Within HSE06, ordered Sr0.75Ca0.25S (Cmmm, No. 65) is found to have a calculated smallest valence-to-conduction band separation at the same k-point of 3.41 eV and a calculated band gap with SOC of 3.37 eV.
Within HSE06, BaHo2Te4 (Pnma, No. 62) (remark: 4f levels left out) is found to have a calculated smallest valence-to-conduction band separation at the same k-point of 1.34 eV and a calculated band gap with SOC of 1.11 eV.
Within HSE06, KAuO2 (Pmmm, No. 47) is found to have a calculated smallest valence-to-conduction band separation at the same k-point of 3.40 eV.
Within HSE06, MoSeS (P-3m1, No. 164) is found to have a calculated smallest valence-to-conduction band separation at the same k-point of 1.99 eV.
Within HSE06, ordered Mg0.25Zn0.75Se (I-42m, No. 121) is found to have a calculated smallest valence-to-conduction band separation at the same k-point of 2.62 eV, a calculated band gap with SOC of 2.48 eV, a crystallographic density Dx of 4.65 g cm⁻³ and a decomposition energy (negative if stable) of 10 meV atom⁻¹.
Within HSE06, RbGe3As3 (Pnma, No. 62) is found to have a calculated smallest valence-to-conduction band separation at the same k-point of 1.52 eV.
Within HSE06, K5Sc3F14 (P4/mnc, No. 128) is found to have a calculated smallest valence-to-conduction band separation at the same k-point of 8.94 eV.
CaV2O4 (Fddd, No. 70) was studied in r2SCAN+U, where its calculated smallest valence-to-conduction band separation at the same k-point equals 1.28 eV. When CaV2O4 (calcium ferrite type, Pnma) is measured, the optical gap is 0.07 eV (polycrystal, optical conductivity).
Within HSE06, ErBO3 (C2/c, No. 15) (remark: 4f levels left out) is found to have a calculated smallest valence-to-conduction band separation at the same k-point of 7.45 eV.
C6H5N3 (P21/m, No. 11) was studied in HSE06, where its calculated smallest valence-to-conduction band separation at the same k-point equals 3.92 eV.
Cd2Ge2As3P (C2) was studied in r2SCAN, where its calculated smallest valence-to-conduction band separation at the same k-point equals 0.38 eV.
MgMnTi2O6 (R3, No. 146) was studied in r2SCAN+U, where its calculated smallest valence-to-conduction band separation at the same k-point equals 2.58 eV.
SrSeO3 (P21/m, No. 11) was studied in HSE06, where its calculated smallest valence-to-conduction band separation at the same k-point equals 5.15 eV.
Cs2CuMnCl6 (C2/m, No. 12) was studied in r2SCANh, where its calculated smallest valence-to-conduction band separation at the same k-point equals 1.43 eV, its crystallographic density Dx equals 3.51 g cm⁻³ and its decomposition energy (negative if stable) equals 6 meV atom⁻¹.
Within HSE06, NaSbSe2 (R-3m) is found to have a calculated smallest valence-to-conduction band separation at the same k-point of 1.41 eV. Experimentally, NaSbSe2 (Fm-3m) has a band gap of 1.3 eV (298 K, approximate).
Within HSE06, V2SiO4 (Fd-3m) is found to have a calculated smallest valence-to-conduction band separation at the same k-point of 3.07 eV, a crystallographic density Dx of 4.65 g cm⁻³ and a decomposition energy (negative if stable) of -41 meV atom⁻¹.